First-principles data

DFT (LDA) predicts that V substituting for Ga in zinc-blende GaN in F-43m (1 in 16) has a net spin magnetisation per cell of 1.926 μ_B and a maximum atom-resolved spin moment of 1.630 μ_B.
AM05 predicts that double perovskite Y₂CoMnO₆ has a mean density of states in a window of roughly ±0.4 eV centred on EF of 0.427 states/eV per atom, a spin polarization around the Fermi energy of -74.69 % and a maximum atom-resolved spin moment of 2.762 μ_B.